Computed values

Compound & Space group & Case & Theory & Remark & ³¹P HFC A_xx (principal value of smallest magnitude) [MHz] & ³¹P A-tensor principal component of second-largest magnitude [MHz] & Largest-magnitude principal value of the ³¹P hyperfine tensor [MHz] \\
\hline
gallium(III) phosphide (GaP) & - & Ru_{Ga} center, charge -1, spin 1, about C3v symmetry, nucleus: P with 1 Ru at 2.30 Å and 3 Ga at 2.33 to 2.37 Å, 2.3 Å from the atom with the most spin, mean of 3 alike & HSE06 hybrid DFT & the ground state is unsure; the isotropic part lacks core polarization & 41.2 & 42.5 & 70.6 \\
4H-silicon carbide & - & P_{C}-Sc_{Si}, 4H polytype, charge +1, spin 1/2, on the quasi-cubic site of C and the quasi-cubic site of Si, about Cs symmetry, nucleus: P with 3 Si at 2.14 to 2.16 Å and 1 Sc at 2.43 Å, part of the defect, 3.32 Å from the atom with the most spin & HSE06 hybrid DFT & the isotropic part lacks core polarization & -3.34 & -3.78 & 5.29 \\
indium(III) phosphide (InP) & - & N_{P}-P_{In}, charge +1, spin 1/2, about C3v symmetry, nucleus: P with 3 P at 2.26 Å, part of the defect, 3.23 Å from the atom with the most spin & HSE06 hybrid DFT & this charge is never the stable one; the isotropic part lacks core polarization & 355 & 355 & 404 \\
hafnium orthosilicate (HfSiO4) & I4_1/amd, no. 141 & P_{Si}-V_{Si}, charge 0, spin 1/2, about C1 symmetry, nucleus: P with 4 O at 1.54 to 1.55 Å, part of the defect, 4.4 Å from the atom with the most spin & HSE06 hybrid DFT & the isotropic part lacks core polarization & 0.62 & -0.64 & -0.72 \\